DFT results

compound & space group & case & theory & remark & solution energy referenced to the solute's elemental chemical potential [eV] \\
\hline
tetragonal LaFe$_9$Si$_4$ & I4/mcm, No. 140 & isolated P solute atom & r2SCAN & it replaces Si; with a chemical potential of -0.76 eV for the replaced atom & -1.02 \\
orthorhombic Cu$_3$Al & Pmmn, No. 59 & isolated Ba solute atom & r2SCAN & it replaces Al; with a chemical potential of -0.69 eV for the replaced atom & 3.96 \\
Y3Rh & Pnma & dilute Si solute & r2SCAN & it replaces Rh; with a chemical potential of -2.08 eV for the replaced atom & -1.73 \\
CsCl-type TaW & - & isolated Al solute atom & r2SCAN & it replaces W; with a chemical potential of -0.18 eV for the replaced atom & -0.50 \\